Simulation summary

Within harmonic transition-state theory on r2SCAN+rVV10//rev-vdW-DF2, the surface dissociation step SiCl2* + * → SiCl* + Cl* on Co/Si-terminated CoSi2(110) (remark: the same calculation in rev-vdW-DF2 missed its lab check on barriers) is found to have a log10 k_fwd (s⁻¹) at 200 °C of 9.6, a log10 k_fwd (s⁻¹) at 300 °C of 10.1, a log10 k_fwd (s⁻¹) at 400 °C of 10.5, a log10 of the backward rate constant in site⁻¹ s⁻¹ at 300 °C and unit coverages of 4.1 and a base-10 logarithm of the reactive sticking coefficient at 300 °C of 0.0.
Within harmonic transition-state theory on RPBE//rev-vdW-DF2, the formation of SiH2Cl* and Cl* from SiH2Cl2* on the Ni/Si-terminated NiSi(111) slab with PF3 preadsorbed at a surface density of 2.6 nm⁻² (lateral cell area: 1.16 nm²) (remark: the saddle is mainly another motion than the bond's breaking; the reactant is unbound in this method, so this means little) is found to have a log10 k_fwd (s⁻¹) at 200 °C of 3.1, a log10 k_fwd (s⁻¹) at 300 °C of 4.7 and a log10 k_fwd (s⁻¹) at 400 °C of 5.8.
Within harmonic transition-state theory on rev-vdW-DF2, the reaction cyclo[CH(SiI3)CHCHCHCH]* → cyclo[CH(SiI2)CHCHCHCH]* + I* on Mo/Si-terminated tetragonal MoSi2(110) (remark: this method missed its lab check on barriers; an earlier saddle may be higher) is found to have a log10 k_fwd (s⁻¹) at 200 °C of 9.9, a log10 k_fwd (s⁻¹) at 300 °C of 10.2, a log10 k_fwd (s⁻¹) at 400 °C of 10.4, a log10 of the backward rate constant in site⁻¹ s⁻¹ at 300 °C and unit coverages of -1.6 and a base-10 logarithm of the reactive sticking coefficient at 300 °C of 0.0.
Within harmonic transition-state theory on r2SCAN+rVV10//rev-vdW-DF2, the reaction Ni(dmap)2* → Ni(CH3N(CH3)CH2C(CH3)O)(dmap)* + H* on Al-terminated NiAl(100) (dmap: 1-dimethylamino-2-propoxide) (remark: the same calculation in rev-vdW-DF2 missed its lab check on barriers; a bond is so stretched that an adsorbate may be little more than its pieces; the barrier may be too low, as DFT didn't follow the whole path) is found to have a log10 k_fwd (s⁻¹) at 200 °C of 5.7, a log10 k_fwd (s⁻¹) at 300 °C of 7.0 and a log10 k_fwd (s⁻¹) at 400 °C of 8.0.
Within harmonic transition-state theory on r2SCAN+rVV10//rev-vdW-DF2, the step cyclo[C(CH3)CH(SiI2)CHCHCH]* → (MeCp)* + SiI2* on scandium/silicon-terminated ScSi(010) (axes c < a < b) (remark: the same calculation in rev-vdW-DF2 missed its lab check on barriers; a reactant or product has no intact minimum) is found to have a log10 k_fwd (s⁻¹) at 200 °C of 8.5, a log10 k_fwd (s⁻¹) at 300 °C of 9.4 and a log10 k_fwd (s⁻¹) at 400 °C of 9.9.
the reaction NiCp(NO)* → Ni(cyclo[CCHCHCHCH])(NO)* + H* on Si-terminated NiSi2(111) precovered with 2.6 N(CH3)2 per nm² (lateral cell area: 1.15 nm²) was studied in harmonic transition-state theory on optB88-vdW//rev-vdW-DF2 (remark: the same calculation in rev-vdW-DF2 missed its lab check on clean surfaces' barriers; the barrier may be too low, as DFT didn't follow the whole path; may be too fast, as any rise to the separated fragments isn't counted), where its log10 k_fwd (s⁻¹) at 200 °C equals -1.7, its log10 k_fwd (s⁻¹) at 300 °C equals 0.8, its log10 k_fwd (s⁻¹) at 400 °C equals 2.6 and its log10 of the reactive sticking probability at 300 °C, assuming no blocking by the layer equals -3.9.
Within harmonic transition-state theory on r2SCAN+rVV10//rev-vdW-DF2, the reaction ZrCp2Cl2* → ZrCpCl2* + (Cp)* on Al-terminated D023-ZrAl3(110) (remark: the same calculation in rev-vdW-DF2 missed its lab check on barriers; DFT didn't follow the whole path) is found to have a log10 k_fwd (s⁻¹) at 200 °C of 0.3, a log10 k_fwd (s⁻¹) at 300 °C of 2.6, a log10 k_fwd (s⁻¹) at 400 °C of 4.3, a log10 of the backward rate constant in site⁻¹ s⁻¹ at 300 °C and unit coverages of -3.0 and a base-10 logarithm of the reactive sticking coefficient at 300 °C of -6.1.
Within harmonic transition-state theory on optB88-vdW//rev-vdW-DF2, the reaction CH3* → CH2* + H* on Si-terminated IrSi(011) (axes b < a < c) precovered with 8.9 CH3 per nm² (1.57 nm² cell) (remark: the same calculation in rev-vdW-DF2 missed its lab check on clean surfaces' barriers; the layer has a lower arrangement that the search missed) is found to have a log10 k_fwd (s⁻¹) at 200 °C of 8.0, a log10 k_fwd (s⁻¹) at 300 °C of 8.9, a log10 k_fwd (s⁻¹) at 400 °C of 9.5 and a log10 of the backward rate constant in site⁻¹ s⁻¹ at 300 °C and unit coverages of 4.3.